First-principles data

Crystal & Case & Functional & Remark & Lattice constant (fixed at the monolayer value under this strain) [Å] & Change in the vacuum-to-vacuum electric potential difference, top minus bottom [mV] & Switchable 2D polarisation (half the magnitude of the change in vertical dipole per unit area) [pC/m] & Interlayer E$_{bind}$ [meV Å⁻²] & Energy barrier for interlayer sliding [meV per unit cell] & Sliding energy barrier per unit area [meV Å⁻²] \\
\hline
2L WS$_{2}$ (R-type, AbA BcB → AbA CaC sliding) & biaxial strain of -4%, stacking sequence read from the bottom up, capital letters denote anions & r2SCAN+rVV10 & not checked against measurements & 3.046 & 80.6 & 0.357 & 22.85 & 11.64 & 1.448 \\